Computed values

crystal; symmetry; case; functional; result
ZrTaCN; R3m, no. 160; (11-20) surface plane, 6.4 Å film; GGA-PBE; surface energy 2.8 J/m2
Cs2Y2Cd2TeSe5; Amm2; -; GGA-PBE; electron effective mass 0.24 m_e